formula & space group & method & result \\
\hline
Au$_{2}$Be & I4/mmm & r²SCAN & elastic stiffness constant C$_{11}$ 213 GPa; elastic stiffness constant C$_{12}$ 129 GPa; elastic stiffness constant C$_{13}$ 137 GPa; elastic stiffness constant C$_{33}$ 157 GPa; elastic stiffness constant C$_{44}$ 36.5 GPa; elastic stiffness constant C$_{66}$ 25.3 GPa \\
CuTeSe4 & P2/c & r2SCAN+rVV10 & elastic stiffness constant C$_{11}$ 46.8 GPa; elastic stiffness constant C$_{12}$ 22.8 GPa; elastic stiffness constant C$_{13}$ 29.6 GPa; elastic stiffness constant C$_{22}$ 64.7 GPa; elastic stiffness constant C$_{23}$ 27.7 GPa; elastic stiffness constant C$_{33}$ 52.5 GPa \\
LaAg2Al3 & P6/mmm & r²SCAN & elastic stiffness constant C$_{11}$ 150 GPa; elastic stiffness constant C$_{12}$ 59.0 GPa; elastic stiffness constant C$_{13}$ 54.6 GPa; elastic stiffness constant C$_{33}$ 171 GPa; elastic stiffness constant C$_{44}$ 57.9 GPa \\
NiAu$_{2}$GeO$_{4}$ & P2/m & r2SCAN+U & elastic stiffness constant C$_{44}$ 27.2 GPa; elastic stiffness constant C$_{55}$ 29.3 GPa; elastic stiffness constant C$_{66}$ 82.5 GPa; elastic stiffness constant C$_{15}$ -2.3 GPa; elastic stiffness constant C$_{25}$ -1.7 GPa; elastic stiffness constant C$_{35}$ -7.0 GPa \\